{"formula": "added fluorine atom in amorphous Ir45Ta55", "case": "average over simulation cells, without tunneling correction", "xc": "r²SCAN + harmonic transition-state theory", "remark": "not checked against measurements; a site's energy may be too low, if the glass itself settled; a most stable site has a host atom moved to another place, and a lower one may have been missed; the search's rougher settings may have chosen the wrong site or path; an unconverged hop may be higher; for H in metallic glasses such barriers are mostly above the measured ones; a learned potential made the glass; may be off by several orders of magnitude", "log10 of the diffusivity in m²/s (25 °C)": -46.2, "log10 of the diffusivity in m²/s (100 °C)": -38.2, "log10 of the diffusivity in m²/s (400 °C)": -24.2}
{"formula": "Co (cobalt metal)", "sg": "P6_3/mmc", "case": "(30-32) surface plane, unreconstructed stepped surface, (10-11) terraces with closely spaced top two planes, edge termination second lowest in PBEsol energy, with 6-fold coordinated Co as its least coordinated atom", "experiment": "Co (Fm-3m): mean surface energy 1.95 J/m² (solid at melting point)", "xc": "LDA on rescaled PBEsol geometries", "remark": "not checked against measurements", "surface energy [J/m²]": 3.36}
{"formula": "gaseous CrO2Me2", "case": "name: dimethyldioxochromium", "xc": "binary-encounter-Bethe (BEB) theory on G0W0 levels//ωB97X-D3(BJ)", "remark": "not checked against measurements", "electron-impact ionization rate coefficient (Maxwellian electrons, kT = 2 eV) [m³/s]": 1.7e-16, "electron-impact ionization rate coefficient (Maxwellian electrons, kT = 3 eV) [m³/s]": 1.7e-15, "electron-impact ionization rate coefficient (Maxwellian electrons, kT = 5 eV) [m³/s]": 1.3e-14, "electron-impact ionization rate coefficient (Maxwellian electrons, kT = 10 eV) [m³/s]": 7.7e-14}
{"formula": "gaseous Pt(MeCp)HMe2", "case": "name: hydridodimethyl(methylcyclopentadienyl)platinum", "xc": "binary-encounter-Bethe (BEB) theory on Hartree-Fock orbitals with an ωB97M-V threshold", "remark": "not checked against measurements", "total electron-impact ionization cross section at 10 eV [Å²]": 0.847, "total electron-impact ionization cross section at 12 eV [Å²]": 1.77, "total electron-impact ionization cross section at 15 eV [Å²]": 4.00, "total electron-impact ionization cross section at 20 eV [Å²]": 9.38, "total electron-impact ionization cross section at 30 eV [Å²]": 17.4, "total electron-impact ionization cross section at 50 eV [Å²]": 24.0}
{"formula": "amorphous SiO2 on amorphous InGaZnO4", "case": "O atom (bonded to 2 Si at 1.63 Å with an angle of 131°; 4.9 Å from the defect's centre; 5.5 Å into the amorphous SiO2 from the other interface) at an O vacancy (charge 0; 3.0 Å into the amorphous SiO2 from the interface) in a stack", "xc": "DFT-HSE06", "remark": "one small model of the interface", "intrinsic-atomic-orbital (IAO) charge of O (ground state) [e]": -0.92}
{"formula": "clean (0001) surface of titanium", "case": "O atom (in C2H3O; bonded to C, and to 3 Ti of the surface) of reacted acetic acid (split into C2H3O (on Ti) and OH (on Ti)), adsorption density 0.84 nm⁻²", "xc": "r²SCAN on r²SCAN+rVV10 geometries", "remark": "other products may be lower", "Bader charge of O (ground state) [e]": -1.27, "Bader charge of O (with the core hole, counting its charge) [e]": -0.80, "adsorbate's gain of Bader electrons with the core hole (which overstates the charge transfer)": 0.61}
{"formula": "short-circuited Rh(111)/Hf0.5Zr0.5O2(111)/Rh(111) capacitor with the film in the ferroelectric Pca2_1 phase", "case": "6 cation planes thick, ordered alloy, fcc Rh strained to fit the film, abrupt single-domain model, polarization counted from cubic fluorite, with 1/2 N added for each outermost cation at its top interface, polarized away from the top interface, at the interface that the polarization points away from", "xc": "r²SCAN+rVV10", "remark": "not checked against measurements", "distance from the film's outermost cations to the electrode's first plane [Å]": 3.19, "buckling of the electrode's first plane [Å]": 0.39, "Bader charge of the nearer half of the electrode [e/nm²]": 3.93, "mean Bader charge of the film's outermost N [e]": -0.83, "mean Bader charge of the film's outermost O [e]": -1.23, "greatest height of the film's N beyond its outermost cations [Å]": 2.25}
{"formula": "ZrCp(NMe2)3 adsorbed on bare NiSi(010), in the setting Pnma, whose b is the shortest axis", "case": "molecularly adsorbed at 0.44 per nm²", "xc": "r²SCAN+rVV10", "remark": "not checked against measurements; partly dissociated, with a bond stretched by over 18%; the thin slab distorts; the surface is metastable, as it has a lower form", "adsorption energy (negative if bound) [eV]": -3.02}
{"formula": "a-Ga2O3", "case": "Ga atom (bonded to 6 O; 2.61 Å from the defect) at interstitial H (charge -1; as a hydroxyl; nearest metals Ga at 2.5 Å, Ga at 2.6 Å, Ga at 2.9 Å, Ga at 3.2 Å and Ga at 3.2 Å)", "xc": "HSE06 on r²SCAN geometries", "remark": "such values missed their lab check; a learned potential made the glass; it may ionize in a larger cell; metals trap two of the electrons", "quadrupole coupling C_Q of ⁷¹Ga [MHz]": -10.5}
{"formula": "h-BN", "sg": "P63/mmc", "case": "C on N's site next to O on N's site, at the measured lattice, charge 0, atom: O with 3 B at 1.45 to 1.54 Å, part of the defect", "xc": "DFT-r2SCAN", "Bader charge of O (ground state) [e]": -1.63}
{"formula": "Al(C2H5)(acac) adsorbed on Al/Cu-terminated θ-CuAl2(101)", "case": "acac: acetylacetonate", "xc": "rev-vdW-DF2", "shortest bond from adsorbate Al to surface Cu [Å]": 2.41, "shortest bond from adsorbate Al to surface Al [Å]": 2.96, "shortest bond from adsorbate C to surface Al [Å]": 2.11, "shortest bond from adsorbate O to surface Al [Å]": 1.92, "Al-C bond length within the adsorbate [Å]": 1.96, "longest C-C bond length within the adsorbate [Å]": 1.54}
{"formula": "HfZrO4 (hafnium zirconate)", "sg": "Pc", "case": "Sr–Ta complex (SrHf–TaHf), polar orthorhombic phase, alternating Hf/Zr (001) layers, charge state -2, S = 1/2, approximately C1 symmetry", "xc": "r²SCAN on HSE06 geometries", "net spin on all the Hf atoms [electrons]": 0.02, "net spin on all the O atoms [electrons]": 0.23, "net spin on all the Sr atoms [electrons]": 0.00, "net spin on all the Ta atoms [electrons]": 0.64, "net spin on all the Zr atoms [electrons]": 0.11}
{"formula": "an extra La atom in amorphous Mo2C", "case": "relaxed from the largest voids, mean over sites", "xc": "RPBE on r²SCAN geometries", "remark": "the same calculation in r2SCAN missed its lab check; a learned potential made the glass; a lower path may be missing; single hops understate the barrier to diffusion", "barrier of the easiest single hop [eV]": 2.51, "solution energy at the easiest hop's saddle (against bulk La) [eV]": 4.14}
{"formula": "tetragonal phase of Hf0.5Zr0.5O2 (space group P42/nmc) with N and F substituted on 3.12% and 3.12% of the anion sites, respectively", "case": "cell and ions relaxed to zero stress, single Hf16Zr16O60N2F2 SQS cell", "xc": "r²SCAN+rVV10", "remark": "the tetragonal cell is distorted, and is tetragonal only on average", "effective coordination number of Hf": 6.5, "mean bond length of Hf [Å]": 2.130, "effective coordination number of Zr": 6.6, "mean bond length of Zr [Å]": 2.152, "effective coordination number of O": 3.3, "mean bond length of O [Å]": 2.140}
{"formula": "Pt substituted at the Cu position in non-crystalline Cu50Zr50", "case": "mean across local environments, one per site", "xc": "PBEsol on r²SCAN geometries", "remark": "not checked against measurements; a learned potential made the glass; sites were chosen for an easy hop of the host's atom", "binding energy to a neighbouring Cu vacancy (positive if they attract) [eV]": 0.16}
{"formula": "beta-trisilicon tetranitride", "case": "Mg–Si complex (MgSi–SiN), N site with 3 Si ligands, mean bond length 1.73 Å, net spin moment 1 μB when the charge is 0 and 0 μB when it is -1, metastable geometry at charge 0", "xc": "HISS + one-dimensional multiphonon theory with HSE06 coupling", "remark": "it has rearranged away from the named sites; such values missed their lab check badly, and real capture can be far faster", "direct multiphonon capture cross-section at 300 K (electron capture at charge 0) [cm²]": 2e-22}